Simulation summary

Calculations on Sr16UW7O40 (P1) with r²SCANh yield a cell volume per atom of 14 Å³/atom.

Calculations on the (01-18) surface plane of rhombohedral LaScHf2N4 (R-3m) with r²SCAN yield a surface energy of 1.4 J/m2.

Calculations on orthorhombic Sr2MgHfO5 (Ima2) with r²SCAN yield a calculated band gap of 4.2 eV.

With r²SCAN, we obtain for the (010) surface plane of monoclinic KBa3MgTa3N8 (P2_1/c) (remark: may be polar) a surface energy of 1.2 J/m2.